DFT results

With r²SCAN+rVV10, we obtain for Zr$_{6}$C$_{2}$O (space group P4$_{2}$/mnm) an enthalpy of formation of -1.19 eV/atom. Calculations on NbCu$_{7}$ (space group Fm$\bar{3}$m) with PET-OMat-S (machine-learned potential) yield an enthalpy of formation of 0.23 eV/atom.